Calculated properties

When an O vacancy near the interface of amorphous HfO2 on amorphous Al2O3 (0.1 Å into the amorphous Al2O3 from interface 1) is calculated with HISS (remark: one site in one model; a metastable level in HSE06; a nearby site is lower; a lower state of another sort isn't counted; the same calculation in HSE06 missed its lab check), the (+1/0) charge transition level above the VBM of amorphous HfO2 is 4.62 eV.
We ran DFT (r2SCAN) on hydrogen interstitial close to the amorphous HfO2/amorphous SiO2 interface (0.1 Å into the amorphous HfO2 from interface 1, bonded to 1 O at charge +1, bonded to 1 Si at charge -1) (remark: one site in one model; includes a wider rearrangement of the stack; not converged with the cell's size; the same calculation in HSE06 missed its lab check) and found that its (+1/-1) charge transition level above the VBM of amorphous HfO2 is 2.68 eV.